Computed values

When an ordered monolayer of the silanetriol C18H40O3Si (O-H* + R-Si(OH)3 → O-Si(OH)2R* + H2O, R = octadecyl) on hydroxyl-covered (0001) plane of α-phase Al2O3 with 15.3 × 10¹⁴ bridging OH groups per cm² (areal density 5.11 nm⁻², 1-molecule supercell) is calculated with optB88-vdW on rev-vdW-DF2 geometries (remark: this kind of calculation missed its lab check; such changes were mostly too negative; the silanes aren't cross-linked), the ΔΦ (vacuum level shift, no band bending) is 0.96 eV.